Calculated properties

formula; space group; case; theory; work function [eV]
Nb-Zn-Ga compound NbZn2Ga; P4/mmm, #123; (110) facet; DFT (r2SCAN); 4.13
Nb-Ni compound Nb2Ni; P4_2/mnm, #136; (201) facet; DFT (r2SCAN); 3.90